Computed values

harmonic transition-state theory on rev-vdW-DF2 predicts that dissociation of adsorbed AlClI2 into adsorbed AlClI and an adsorbed I atom on Al-terminated γ-TiAl(110) (remark: this method missed its lab check on barriers; no saddle was found on the path) has a log10 of the forward rate coefficient in s⁻¹ at 200 °C of 12.7, a log10 of the forward rate coefficient in s⁻¹ at 300 °C of 12.9, a log10 of the forward rate coefficient in s⁻¹ at 400 °C of 13.0, a 300 °C reverse rate constant per site at unit coverages, log10(k/s⁻¹) of 12.6 and a log10 γ at 300 °C, γ = reaction probability per gas-surface collision of 0.0.
r²SCAN predicts that a Ga atom (neighbours O at 1.82, 1.85 and 1.89 Å; nearest metal Zn at 2.71 Å; 1.74 Å from the defect) with the most spin in its sphere at an O vacancy (charge +1; the missing O was bonded to 1 In, 1 Ga and 1 Zn; nearest metals Ga at 1.7 Å, In at 2.2 Å, Zn at 3.0 Å, Zn at 3.4 Å and Zn at 3.8 Å) in low-density amorphous structure of InGaZnO4 at 5.24 grams per cubic centimetre (remark: not checked against measurements; a learned potential made the glass; this method's Ga and In couplings were 30 to 70% too small in two measured radicals; the isotropic part lacks core polarization; this form is never the stable one in HSE06) has an A_iso(⁶⁹Ga) of 1742 MHz, a smallest-magnitude principal value of the ⁶⁹Ga hyperfine tensor of 1669 MHz, a ⁶⁹Ga HFC tensor principal value of intermediate magnitude of 1672 MHz and a ⁶⁹Ga hyperfine tensor eigenvalue of greatest magnitude of 1885 MHz.
r2SCAN with semicore states gives an O atom (bonded to 3 In at 2.07 to 2.17 Å) in amorphous In-Ga oxide (In:Ga = 3:1) (defect-free, quenched sample 4) (remark: such values missed their lab check; a learned potential made the glass) a C_Q(¹⁷O) of 4.99 MHz.
HISS predicts that vacant O site near the boundary between non-crystalline Al2O3 and non-crystalline In3GaZn2O8 (1.4 Å into the amorphous Al2O3 from interface 2, total charge +1, reaction: H in the O vacancy → the vacancy + H on a nearby anion) (remark: one path at one site in one model; not checked against measurements) has an Ea (forward) of 2.22 eV.